Formula	Case	Theory	Remark	Average formation energy per adsorbate with respect to Cl2 gas, 12.0 adsorbates/nm² [eV]
atomic Cl adlayer on Rh(100)	cell cross-section 1.16 nm^2	rev-vdW-DF2	at best metastable in rev-vdW-DF2; lies above a mixture of thinner and denser layers in rev-vdW-DF2	-1.31